monoclinic (P21/c) HfO2 with Sc on 6.25% of the cation sites and Nb on 6.25% of the cation sites, stress-free, one quasi-random Hf28Sc2Nb2O64 cell
functional: r²SCAN+rVV10
effective coordination number of Sc: 6.5
mean bond length of scandium atoms: 2.143 Å
effective coordination number of Hf: 6.7
mean bond length of hafnium atoms: 2.124 Å
effective coordination number of Nb: 6.5
mean bond length of niobium atoms: 2.043 Å

anatase-type TiO2 with Ti-site co-doping by 4 Sc and 4 Sb per 8 formula units, lowest in energy of the arrangements tried, relaxed to σij = 0, I-4m2 space group
functional: r²SCAN+rVV10
remark: not checked against measurements
effective coordination number of Sc: 5.8
maximum deviation of scandium from its ideal crystallographic position: 0.00 Å
maximum deviation of oxygen from its ideal crystallographic position: 0.20 Å

Pca2₁ Hf0.5Zr0.5O2 with 6.25% Sc on cation sites, compensated by vacancies on 1.56% of O sites, coherent with the (111) plane of the polar phase at +3% biaxial strain, in its own most stable orientation, one SQS supercell (Hf15Zr15Sc2O63)
functional: r²SCAN+rVV10
effective coordination number of Sc: 5.8
mean bond length of scandium atoms: 2.137 Å
effective coordination number of Hf: 6.5
mean bond length of hafnium atoms: 2.140 Å
effective coordination number of Zr: 6.4
mean bond length of zirconium atoms: 2.148 Å

Pca2₁ ZrO2 with 6.25% Sc on cation sites, compensated by vacancies on 1.56% of O sites, film orientation (111), 0% biaxial strain, Zr30Sc2O63 simulation cell, one quasi-random structure
functional: r²SCAN+rVV10
effective coordination number of Sc: 6.2
mean bond length of scandium atoms: 2.139 Å
effective coordination number of Zr: 6.7
mean bond length of zirconium atoms: 2.143 Å
effective coordination number of O: 3.4
mean bond length of oxygen atoms: 2.142 Å